First-principles data

Within LDA, a Ge atom occupying an As lattice site (Ge_As) (site 2 of 2) in In4P2AsSb (Cm) (1 in every 6 substituted) (remark: doubtful: it includes the strain energy of another functional's geometry) is found to have a substitution energy of 0.90 eV. An Al atom occupying a Fe lattice site (Al_Fe) in Zr3FeN (Cmcm) (1 in every 6 substituted) was studied in HSE06 (remark: doubtful: it includes the strain energy of another functional's geometry), where its substitution energy equals -1.53 eV. Within PET-OMat-S (machine-learned potential), a Pt atom occupying a Ge lattice site (Pt_Ge) in stannite Cu2ZnGeTe4 (1 in every 4 substituted) is found to have a substitution energy of 0.44 eV. Within OFR2, a Cl atom occupying a Se lattice site (Cl_Se) in La2PtSe (R-3m) (1 in every 7 substituted) (remark: doubtful: it includes the strain energy of another functional's geometry) is found to have a substitution energy of 0.23 eV. F substituting for O (site 1 of 4) in SrSnO3 (C2221) (1 in 24) was studied in PBEsol, where its substitution energy equals 0.16 eV. Within rVV10, a Sb atom occupying a Te lattice site (Sb_Te) (site 5 of 5) in Bi4STe5 (P1) (1 in every 15 substituted) is found to have a substitution energy of 0.86 eV. Within PBEsol, Se substituting for Te in La2NTe (Cccm) (1 in 8) is found to have a substitution energy of -0.30 eV. Within r2SCAN+D3(BJ), a Te atom occupying an As lattice site (Te_As) in In2Ga5As2Sb5 (Imm2) (1 in every 4 substituted) (remark: doubtful: it includes the strain energy of another functional's geometry) is found to have a substitution energy of 0.46 eV. A Pt atom occupying a Li lattice site (Pt_Li) in LiLa2FeO6 (R-3) (1 in every 4 substituted) was studied in PBEsol (remark: not the ground state), where its substitution energy equals 3.69 eV. Within PET-MAD-S 1.6 (machine-learned potential), an In atom occupying a Pb lattice site (In_Pb) (site 2 of 7) in Pb7SnSe3Te5 (P1) (1 in every 14 substituted) is found to have a substitution energy of 0.27 eV. An In atom occupying a Hg lattice site (In_Hg) in Ag2HgSnTe4 (I-42m) (1 in every 4 substituted) was studied in r²SCAN (remark: doubtful), where its substitution energy equals -0.60 eV. A Rh atom occupying a Pt lattice site (Rh_Pt) in L12 PtNi3 (Pm-3m) (1 in every 8 substituted) was studied in PBEsol, where its substitution energy equals 0.43 eV. An Ag atom occupying a Hf lattice site (Ag_Hf) in HfGeO4 (hafnium germanate) (C2/c) (1 in every 4 substituted) was studied in SevenNet-0 (machine-learned potential), where its substitution energy equals 13.48 eV. Ge substituting for Si in Sc2Rh5B2Si (P4/mbm) (1 in 4) was studied in r2SCAN+SOC, where its substitution energy equals 0.52 eV. Br substituting for B (site 4 of 4) in B3Si (Imma) (1 in 48) was studied in HSE06, where its substitution energy equals 7.45 eV. Within PET-OMat-S (machine-learned potential), Sn substituting for Si (site 2 of 5) in Ge9Si5 (Cm) (1 in 15) is found to have a substitution energy of 0.27 eV. Within r2SCAN+SOC, a Ti atom occupying a Zr lattice site (Ti_Zr) in YZrN2 (R-3m) (1 in every 7 substituted) (remark: doubtful: it includes the strain energy of another functional's geometry) is found to have a substitution energy of 0.74 eV. In substituting for Si in Ti5Ge2Si (Fmmm) (1 in 4) was studied in MACE-MPA-0 (machine-learned potential), where its substitution energy equals 1.64 eV. Within r2SCAN+SOC, an Ir atom occupying a Si lattice site (Ir_Si) in TaSi2 (tantalum disilicide) (P3_112) (1 in every 18 substituted) is found to have a substitution energy of 1.03 eV. An Al atom occupying a Ge lattice site (Al_Ge) (site 6 of 8) in SnGe8Si3 (P1) (1 in every 16 substituted) was studied in LDA (remark: doubtful: it includes the strain energy of another functional's geometry), where its substitution energy equals 0.46 eV. As substituting for P (next to 3 Hf, 1 Sc and 2 Y) in YScHf2P4 (P2/m) (1 in 16) was studied in PET-OMAD-S (machine-learned potential), where its substitution energy equals 0.48 eV. A Ca atom occupying a Mg lattice site (Ca_Mg) in MgLa2PtO6 (P2_1/c) (1 in every 4 substituted) was studied in HSE06, where its substitution energy equals 0.23 eV. An Ag atom occupying an In lattice site (Ag_In) (site 1 of 4) in RhIn5 (Pmma) (1 in every 20 substituted) was studied in PBEsol, where its substitution energy equals 0.24 eV. Within PET-MAD-S 1.6 (machine-learned potential), Te substituting for S in Ta14AuS2 (R-3) (1 in 4) is found to have a substitution energy of 3.54 eV. Hf substituting for Y (next to 2 Al and 6 Zn) in Y4Zn3Al (Pmmm) (1 in 16) was studied in r2SCAN+SOC, where its substitution energy equals 0.73 eV. Within PBEsol, Zn substituting for Ga (site 1 of 2) in Sr2AgGa3 (Fmmm) (1 in 18) is found to have a substitution energy of 0.46 eV. A Pb atom occupying a Sn lattice site (Pb_Sn) (site 2 of 3) in VSn3S6Se2 (P2/m) (1 in every 6 substituted) was studied in LDA (remark: doubtful: it includes the strain energy of another functional's geometry), where its substitution energy equals 0.70 eV. Within LDA, a Sn atom occupying a vanadium lattice site (Sn_V) (12-fold site) in V3B2 (P4/mbm) (1 in every 18 substituted) (remark: doubtful: it includes the strain energy of another functional's geometry) is found to have a substitution energy of 2.60 eV. Within PBEsol, Ba substituting for K in K2LiAlH6 (Fm-3m) (1 in 8) (remark: doubtful) is found to have a substitution energy of -0.06 eV. An As atom occupying a Se lattice site (As_Se) (3-fold site) in a sheet of Bi2Sb2Se3Te3 (1 in every 6 substituted) was studied in LAK (remark: doubtful: it includes the strain energy of another functional's geometry), where its substitution energy equals 1.14 eV. A Si atom occupying an Al lattice site (Si_Al) (next to 6 Al, 2 Nb and 4 Ti) in Ti4NbAl5 (Cm) (1 in every 15 substituted) was studied in r²SCAN, where its substitution energy equals 0.08 eV. A Na atom occupying a Zr lattice site (Na_Zr) (14-fold site) in Zr5Ga4 (P6_3/mcm) (1 in every 20 substituted) was studied in SevenNet-0 (machine-learned potential), where its substitution energy equals 1.51 eV.